DFT results

When La2AgNiSb2 (space group P-6m2) is calculated with PET-OMat-S (machine-learned potential), the enthalpy of formation is -0.80 eV per atom.
We ran DFT-r2SCAN on Pb5C2Ge2Sn (space group R3m) and found that its enthalpy of formation is 0.84 eV per atom.
We ran RPA@r²SCAN on TaW3 (space group P4/mmm) and found that its enthalpy of formation is -0.08 eV per atom.
When MoPt (space group P4/mmm) is calculated with DFT-PBEsol, the enthalpy of formation is -0.30 eV per atom.
When RuNiCu (space group P3m1) is calculated with DFT-r2SCAN, the enthalpy of formation is 0.19 eV per atom.
When cadmium orthosilicate (space group C2/m) is calculated with rSCAN (remark: doubtful: it includes the strain energy of another functional's geometry), the enthalpy of formation is -1.80 eV per atom.
We ran DFT-r2SCAN on Dy4Pt4BiSb3 (space group P-43m) and found that its enthalpy of formation is -1.18 eV per atom.
We ran DFT (LDA) on ordered Mg0.8Cd0.2S (space group I-4m2) and found that its enthalpy of formation is -1.28 eV per atom.
We ran PET-OMAD-S (machine-learned potential) on LiLaPtSn (space group F-43m) and found that its enthalpy of formation is -0.86 eV per atom.
When TiMoN2 (space group Pmmn) is calculated with DFT-PBEsol, the enthalpy of formation is -1.23 eV per atom.
We ran r²SCAN+D3(BJ) on As3P (space group P-3m1) and found that its enthalpy of formation is 0.04 eV per atom.
We ran DFT-PBEsol on Fe4AlGaB4 (space group C2/m) (remark: doubtful: it relaxed to a cell whose proportions differ from the given one's by over 8%) and found that its enthalpy of formation is -0.39 eV per atom.
We ran PET-OMat-S (machine-learned potential) on Cs4Au2BiSb (space group Amm2) and found that its enthalpy of formation is -0.49 eV per atom.
When CuInPbTe3Se (space group P1) is calculated with SCAN+rVV10 (remark: doubtful: it includes the strain energy of another functional's geometry), the enthalpy of formation is -0.19 eV per atom.
When ScAl2BN4 (space group Pm) is calculated with DFT-PBEsol, the enthalpy of formation is -1.19 eV per atom.
We ran DFT-r2SCAN on AuMg4 (space group I4/mmm) and found that its enthalpy of formation is -0.25 eV per atom.
We ran MACE-MPA-0 (machine-learned potential) on TiMoSe4 (space group P-6m2) (remark: doubtful: it includes the strain energy of another functional's geometry) and found that its enthalpy of formation is -0.82 eV per atom.
When Y4Al3GaO12 (space group P-1) is calculated with MACE-MPA-0+D3(BJ) (machine-learned potential), the enthalpy of formation is -3.42 eV per atom.
We ran DFT (LDA) on InZn2 (space group C2/m) and found that its enthalpy of formation is 0.12 eV per atom.
When Zr8HfTiGa2 (space group I4/mmm) is calculated with PET-OMAD-S (machine-learned potential), the enthalpy of formation is -0.16 eV per atom.
We ran DFT-PBEsol on TeOH2 (space group Pca2_1) (remark: doubtful: it includes the strain energy of another functional's geometry) and found that its enthalpy of formation is -0.04 eV per atom.
We ran r²SCAN+SOC on MgCd3SeTe3 (space group R3m) (remark: doubtful: it includes the strain energy of another functional's geometry) and found that its enthalpy of formation is -0.75 eV per atom.
We ran RPA@r²SCAN on W2RhAl (space group I4/mmm) (remark: doubtful: it includes the strain energy of another functional's geometry) and found that its enthalpy of formation is -0.17 eV per atom.
We ran DFT-r2SCAN on KInCl2 (space group R-3m) and found that its enthalpy of formation is -1.36 eV per atom.